Task: estimate the LDA result for TiO2 (anatase, 8 f.u.) with Sb on 2 of the Ti sites and N on 2 of the O sites (lowest arrangement found, stress-free, space group Pmm2, the ideal anatase cell's axes a ≤ b) (remark: not checked against measurements; functionals disagree on whether it's polar; includes local shifts around the defects).
Answer: mean Ti polar displacement along the a axis 0.000 Å, average b-axis polar displacement of titanium atoms 0.000 Å and mean Ti polar displacement ⟨u_c⟩ 0.036 Å

Q: What does r²SCAN+rVV10 give for TiO2 rutile with mixed substitutional and interstitial Ga doping (3 Ti-site Ga and 1 Ga_i per 12 f.u.) (lowest arrangement found, stress-free, space group P1, the ideal rutile cell's axes a ≤ b) (remark: not checked against measurements; the rutile cell can't hold a distortion that may lower it; undoped rutile TiO2 comes out much too soft; includes local shifts around the defects)?
A: The mean Ti polar displacement along the a axis is 0.022 Å, the average b-axis polar displacement of titanium atoms is 0.001 Å, the mean Ti polar displacement ⟨u_c⟩ is 0.032 Å and the ionic polarization P_ion (nominal charges) is 5.9 μC/cm².

Task: estimate the LDA result for perovskite SrTiO3 with 1 La for Sr and 1 Al for Ti in 4 formula units (lowest arrangement found, (111) film at 0% biaxial strain, space group P1, pseudocubic axes a ≤ b ≤ c) (remark: not checked against measurements; functionals disagree on how polar it is; for one orientation of the dopants; omits the quantum motion that keeps real SrTiO3 non-polar; includes local shifts around the defects).
Answer: mean Ti polar displacement along the a axis 0.001 Å, average b-axis polar displacement of titanium atoms 0.007 Å and mean Ti polar displacement ⟨u_c⟩ 0.005 Å

Q: What does r²SCAN+rVV10 give for TiO2 in the rutile structure with Al on 2 of the Ti sites and 1 O site left vacant in 16 formula units (lowest arrangement found, (110) film at +2% biaxial strain, space group Cm, the ideal rutile cell's axes a ≤ b) (remark: not checked against measurements; the rutile cell can't hold a distortion that may lower it; for one orientation of the dopants; undoped rutile TiO2 comes out much too soft; includes local shifts around the defects)?
A: The mean Ti polar displacement along the a axis is 0.036 Å, the average b-axis polar displacement of titanium atoms is 0.036 Å and the mean Ti polar displacement ⟨u_c⟩ is 0.056 Å.